Simulation summary

## t-ZrO$_2$ (P42/nmc), clamped to the polar phase's (111) plane at +1% biaxial strain, in its own lowest orientation
r²SCAN+rVV10 results
average AIM (Bader) charge of Zr: 2.70 e
average AIM (Bader) charge of O: -1.35 e

## N-substituted o-ZrO$_2$ (Pca2₁, polar) with N on 3.12% of anion sites and compensating vacancies on 1.56% of O sites, (111) film at +2% biaxial strain, Zr32O61N2 cell
r²SCAN+rVV10 results
average AIM (Bader) charge of Zr: 2.67 e
average AIM (Bader) charge of O: -1.35 e
average AIM (Bader) charge of N: -1.69 e